* LiNbTeO<sub>6</sub> (R3): DD-RSH-CAM calculated min. direct gap 5.233 eV
* Ga<sub>4</sub>AlBN<sub>6</sub> (R3), under uniaxial strain of +2% in the [0001] direction, other dimensions fixed: HSE06 calculated min. direct gap 3.830 eV